Computed values

formula  symmetry  system  theory  calculated lowest direct band-gap energy E_dir [eV]
BaCuBSe3  C2/m  (001) surface, 21.2 Å film  r²SCAN  1.083